Computed values

## C14 ScFe₂, Mn_{Fe} (site 1 of 2), Mn doping level: 12.5%
WC results
density of electronic states g(E) within roughly 0.4 eV on either side of the Fermi level: 0.912 states/eV per atom
spin polarization near EF: 5.74 %
net spin magnetisation per cell: 9.052 Bohr magnetons
largest single-site spin moment (m_max): 1.411 Bohr magnetons

## Ni2GeSi (P21/m), (010) surface, 6.8 Å film
DFT (PBE) results
work function Φ: 4.6 eV